Calculated properties

molybdenum disilicide(101) surface (I4/mmm, no. 139), outer planes as cut: Si/Si/Mo/Si at depths of 0.0/1.0/2.0/3.0 Å, axes: 3.2 × 3.2 × 7.9 Å
functional: optB88-vdW//rev-vdW-DF2
remark: not checked against measurements
surface energy (at mid-range chemical potentials): 2.6 J/m2

Al substituting for Ru at the metastable form of the coincidence interface of RuAl(110) with O-terminated α-quartz SiO2(0001), one antisite atom per 1.26 nm², matched at 10:6 surface cells, rotated by 0°, SiO2 strained by 1.1% and -1%
functional: DFT (r2SCAN)
remark: not checked against measurements; an idealized interface, with no sites tried inside the SiO2; the partner has distorted; the clean interface may be only metastable; may not be fully relaxed; the host has moments that may be an artifact; the interface was relaxed in a higher electronic state; the conductor would break within itself first; the fracture surfaces are metastable; the bare oxygen-rich face may have a lower form
free-surface segregation energy of an antisite atom from a substitutional site in bulk RuAl to the RuAl fracture surface (negative if bound): -2.25 eV

RP-phase Sr4Ti3O10, (001) film at +0.5% biaxial strain, space group Cmc21, the ideal Ruddlesden-Popper cell's axes a ≤ b
functional: DFT-PBEsol
remark: not checked against measurements; its symmetry isn't settled
unit cell parameter a: 3.906 Å
b-axis length: 3.906 Å
unit-cell dimension c: 27.921 Å
cell volume per formula unit: 212.99 Å^3
mean octahedron–anion–octahedron bond angle: 176.6 °

non-crystalline SiO2 with 1 mol of OH per 6 mol of Si (simulation cell Si36O75H6), reaction Si-OH + NH3 → Si-NH2 + H2O of one molecule with one Si-OH bond, one representative site: d(Si–O) = 1.61 Å, ∠Si–O–H = 125°, attacked Si neighbors 4 O, leaving O neighbors 1 H + 1 Si
functional: rev-vdW-DF2 on r²SCAN+rVV10 geometries
remark: the same calculation in r2SCAN+rVV10 missed its lab check on reaction energies; the glass is a bond-switching model
ΔE_rxn (vs. free molecule + empty glass, by-product removed to the gas phase, negative = favourable): 0.48 eV

α-germanium, N_Ge–C_Ge center, at the measured lattice, charge -1, atom: N with 3 Ge at 1.94 Å, part of the defect
functional: PBEsol ΔSCF on r²SCAN geometries
remark: such values missed their lab check; one k-point can split like atoms by about 0.3 eV; less sure, as charge may have moved towards the hole
N 1s BE shift referenced to the nitrogen-on-germanium defect with charge -1: 0.21 eV

Si-doped polar orthorhombic HfO2 (Pca2₁) with Si on 6.25% of cation sites, Hf30Si2O64 SQS supercell, one configuration, matched to the polar phase's (001) plane at +2% biaxial strain, own lowest-energy orientation
functional: HSE06 on r²SCAN+rVV10 geometries
remark: not checked against measurements
relative phase energy with the monoclinic film taken as zero: 70.2 meV per formula unit

magnesium-doped ZrO2, monoclinic P21/c polymorph, 3.12% cation-site substitution, 1.56% of O sites vacant as compensation, Zr31MgO63 SQS supercell, one configuration, matched to the polar phase's (001) plane at +3% biaxial strain, own lowest-energy orientation
functional: DFT (LDA)
remark: not checked against measurements
short lattice constant of the pseudocubic cell: 5.066 Å
intermediate pseudo-cubic cell parameter: 5.165 Å
longest edge of the pseudocubic cell: 5.359 Å

one Y atom on a free-standing 1H-TaS2 sheet with an O impurity on one S site of the upper surface
functional: r²SCAN+rVV10 on rev-vdW-DF2 geometries
remark: not checked against measurements; noisy, as this method makes the sheet falsely magnetic
activation energy for passing through the sheet from above, starting from the landing site: 4.47 eV
ΔE‡ for upward passage through the sheet, relative to the landing site on the lower face: 3.88 eV

an isolated pair of neutral Sc and Y atoms, lowest electronic state found, head-on collision, by centre-of-mass energy
functional: scalar-relativistic ωB97M-V
remark: not checked against measurements
turning-point distance for a collision energy of 1 eV: 2.054 Å
turning-point distance for a collision energy of 3 eV: 1.856 Å
turning-point distance for a collision energy of 10 eV: 1.619 Å
turning-point distance for a collision energy of 30 eV: 1.358 Å
turning-point distance for a collision energy of 100 eV: 1.064 Å
turning-point distance for a collision energy of 300 eV: 0.814 Å

the reaction CH3NC(CH2)NCH2* + O* → CH3NC(CH2)NCH* + OH* on Ru(10-11)
functional: r²SCAN+rVV10//rev-vdW-DF2
remark: not checked against measurements
reaction energy relative to isolated adsorbed species, without coadsorbate interactions: 0.17 eV

the gas-phase ligand exchange ScCl3 + AlI3 → ScCl2I + AlClI2
functional: ωB97X-D3(BJ)
length of the reacting Sc–Cl bond in the first reactant: 2.27 Å
MBO of the reacting Sc–Cl bond in reactant 1: 1.09
Sc partial charge in the first reactant (Hirshfeld scheme): 0.70 e
second reactant's reacting Al–I bond length: 2.43 Å
Mayer bond order of the reacting Al-I bond in the second reactant: 1.29
q(Al) (Hirshfeld, second reactant): 0.35 e

H-passivated In0.5Ga0.5P(001) with a 2×2 reconstruction, reaction Al(CH3)3(g) + H* → Al(CH3)2* + CH4(g) (exchange with a surface group; the molecule's C atom bonds to the surface group's H atom, and the rest of the molecule stays on the surface) at a surface P atom, every dimer bearing a single H, lateral cell area of 1.28 nm²
functional: r²SCAN+rVV10
remark: not checked against measurements; one random arrangement of the alloy
activation energy from the adsorbed state: 0.87 eV
ETS relative to separated reactants: -0.28 eV
activation energy of the reverse reaction starting from the adsorbed products: 0.93 eV